DFT results

BaYCuSe3 [Cmcm], (130) surface, ending in Cu over Ba / r2SCAN+rVV10 / theoretical E$_g$,surf 1.19 eV